Sc$_{3}$S$_{2}$ (R$\bar{3}$m) / SCAN / electronic DOS in a window of about ±0.2 eV centered on the Fermi energy: 0.845 states/eV per atom
lanthanum yttrium oxide (LaYO$_{3}$) (P$\bar{6}$m2), (0001) plane strained biaxially by +1.6%, remaining dimensions unchanged / HSE06 / mean NN distance: 2.351 Å / d$_{min}$(Y–first shell): 2.327 Å / first-shell Y bond distance (max.): 2.327 Å
CoAu$_{5}$ (P4/mmm), +1.5% isotropic strain within the (001) plane / PBEsol (remark: doubtful) / MCA energy (positive for easy-axis anisotropy): 0.043 meV atom⁻¹ / magneto-crystalline anisotropy energy (MAE) per volume (positive values favour an easy axis): 0.432 MJ/m³
CdIn$_{8}$ (I4/mmm) / r2SCAN (remark: doubtful) / electronic DOS in a window of about ±0.2 eV centered on the Fermi energy: 0.392 states/eV per atom
Be3N2 (P63/mmc), -1.5% biaxial strain in the (0001) plane / rSCAN / effective mass of electrons: 0.35 mₑ
In$_{4}$AlN$_{4}$Sb (Imm2) / SevenNet-l3i5 (machine-learned potential) / lowest zone-center optical phonon frequency (negative if imaginary): 25.05 cm⁻¹
TiMnRh$_{2}$ (P4/mmm), same cell size and shape as ScMnRh$_{2}$ / MVS / magnetic moment: 1.22 μ_B/atom
Nb3Se2 (I4/mmm), +1% biaxial strain in the (001) plane / LDA / electronic DOS in a window of about ±0.2 eV centered on the Fermi energy: 0.442 states/eV per atom
cesium hexafluoroscandate (Cs$_{3}$ScF$_{6}$) (Fm$\bar{3}$m) / PBEsol / formation enthalpy: -3.28 eV per atom
YPt$_{5}$ (Cm) / PBEsol / average nearest-neighbor distance at the 16-coordinate Y site: 3.110 Å
RuNiCu (Imm2) / PBEsol / atomic volume: 11.8 Å³ per atom
Sc$_{2}$NaInSe$_{4}$ (P2/m) / r2SCAN / formation enthalpy: -1.59 eV per atom
CsRbMgCrH6 (P3m1), spins alternating (0001) planes / HSE06 / theoretical band gap: 2.07 eV
Sc$_{2}$S$_{2}$Se (Immm) / PBEsol / atomic volume: 22.0 Å³ per atom
chromium(II) oxide (CrO) (P4$_{2}$/mmc) / PBEsol (remark: not the ground state) / atomic volume: 11.2 Å³ per atom
C38H40Cl6N6O2S2 (P-1), at 0.5 GPa / r²SCAN+D3(BJ) / lowest zone-center optical phonon frequency (negative if imaginary): 32.77 cm⁻¹
TiVInC (P63mc) / PBEsol+DMFT / largest lasting magnetic moment of any d shell in the paramagnetic regime: 0.263 μB / highest instantaneous on-site magnetic moment of the d electrons: 1.835 μB / quasiparticle mass enhancement: 1.265
chromium aluminum carbide MAX phase (P6$_{3}$/mmc) / HSE06 / theoretical band gap: 0.00 eV; vs experiment: band gap 0 eV (MAX phase, a metal, no gap)
Hf$_{3}$ZrBi$_{2}$As$_{2}$ (P3m1) / PET-OMAD-S (machine-learned potential) (remark: without LO-TO splitting) / highest-frequency Γ mode without LO–TO splitting: 258 cm⁻¹
Ru$_{3}$Co$_{2}$NiAl$_{2}$ (P4/mmm) / PBEsol / D$_{calc}$: 9.097 g/cc / mean NN distance: 2.502 Å / lattice parameter along the a axis: 2.710 Å / length of lattice vector c: 13.26 Å / average nearest-neighbor distance at the 12-coordinate Co site: 2.589 Å
W$_{3}$VCrN$_{5}$ (R3m), under an applied pressure of 3 GPa / PBEsol+DMFT (remark: not the ground state) / largest lasting magnetic moment of any d shell in the paramagnetic regime: 2.677 μB / highest instantaneous on-site magnetic moment of the d electrons: 2.935 μB
VTe (Cmcm), +1.2% uniaxial strain along [100] / r2SCAN / max. atomic spin moment m$_{s}$: 2.270 μB
Pt$_{5}$InGe (P4/mmm), +0.75% isotropic strain within the (001) plane / MACE-MPA-0 (machine-learned potential) / atomic volume: 16.7 Å³ per atom
C$_{16}$H$_{8}$Br$_{2}$N$_{2}$O$_{2}$ (P2$_{1}$/c) / MACE-MPA-0+D3(BJ) (machine-learned potential) / formation enthalpy: -0.21 eV per atom
Ag$_{8}$Pb (I4/mmm) / PET-OMat-S (machine-learned potential) / Hill shear modulus: 16.78 GPa / VRH Young's modulus: 46.84 GPa / single-crystal elastic constant C11: 99.16 GPa / single-crystal elastic constant C12: 52.36 GPa / single-crystal elastic constant C13: 70.82 GPa / single-crystal elastic constant C33: 90.05 GPa
Zr$_{4}$HfSiN$_{2}$ (P$\bar{6}$m2), -1.2% isotropic strain within the (0001) plane / HSE06 / electronic DOS in a window of about ±0.2 eV centered on the Fermi energy: 0.478 states/eV per atom
CuNiO2 (C2/m) / PBEsol / atomic volume: 10.1 Å³ per atom
Fe$_{6}$CoNi$_{5}$ (P2/m), under an applied pressure of 9 GPa / PBEsol / magnetic moment: 1.58 μ_B/atom
NaLiV$_{2}$Se$_{3}$S (C2/m), (001) plane strained biaxially by +3%, remaining dimensions unchanged / PBEsol / strain-induced change in total energy: 14.99 meV atom⁻¹ / average in-plane stress (tensile positive): 4.409 GPa
Re$_{2}$MoTe$_{6}$ (C2/m), under an applied pressure of 2 GPa / r²SCAN+rVV10 / first-shell Mo bond distance (max.): 3.418 Å / dilatation ΔV/V: -4.745 %
TiLiAu (I4mm), same cell size and shape as TiPdAu / r2SCAN / magnetic moment: 0.31 μ_B/atom
Cd$_{3}$MgSe$_{4}$ (R3m) / rVV10 / directionally averaged hole effective mass (harmonic mean): 0.189 mₑ